[r2SCAN+rVV10] Rh2 Ta3 V1 in Fmm2, #42: N(E) within ~0.2 eV of EF = 0.784 states/eV per atom
[LAK] O12 Se4 Sn1 Ti1 in P1̄, #2: average electron effective mass = 2.51 m_e
[HSE06+D3] C₂₆H₁₈Se₂ in P1̄, #2, at a pressure of 4 GPa: theoretical minimum direct band gap = 2.514 eV
[r2SCAN meta-GGA] O1 Sc2 in P3̄m1, #164: cell length a = 3.231 Å, cell length c = 5.201 Å, crystallographic density Dx = 3.739 g/cm3, mean nearest-neighbor separation = 2.246 Å
[WC] As2 Ca1 La1 Pd2 in P3̄m1, #164, -1.5% biaxial strain parallel to (0001): N(E) within ~0.2 eV of EF = 0.253 states/eV per atom
[r2SCAN+rVV10] Mo2 Nb3 W2 in R3̄m, #166: N(E) within ~0.2 eV of EF = 0.502 states/eV per atom
[GLLB-SC] Cs1 I2 K1 O6 in Pm, #6: average electron effective mass = 0.61 m_e
[PBEsol+DMFT] Co2 Mg1 Nb1 in Fm3̄m, #225: maximum long-time d-shell magnetic moment in the paramagnetic phase = 0.428 μB, largest unscreened (instantaneous) d-shell local moment = 1.758 μB, quasiparticle mass enhancement = 1.781
[PBE+U] Na4Cr2O5 in Fddd: largest atomic spin magnetic moment = 2.880 μB
[r2SCAN+SOC] CdHgS2 in Pna21, -0.75% biaxial strain in the (001) plane: average electron effective mass = 0.09 m_e
[WC] Ga1 Mn2 Ta1 in P4/mmm, #123: ΔEf = -0.20 eV/atom
[HSE06+D3(BJ)] Sn2Pt2S6TeSe in P1 (remark: doubtful: it includes the strain energy of another functional's geometry): ΔEf = -0.53 eV/atom
[MS2] Ca1 Hf2 O6 Sr1 in P4/mmm, #123 (remark: doubtful): hole conductivity effective mass (directional harmonic mean) = 1.268 m_e
[DFT (PBEsol)] B1 Ga1 P2 in P3m1, #156: minimum optical phonon frequency ω_min at the Γ point (imaginary modes negative) = 66.90 cm^-1
[DFT (PBEsol)] In1 K1 Po1 in P2₁/m, #11: V/N = 38.3 Å3/atom
[PET-OMat-S (machine-learned potential)] Ir2 Sc1 Ti1 in P4/mmm, #123 (remark: without LO-TO splitting): maximum zone-center phonon frequency (no LO-TO splitting) = 332 cm^-1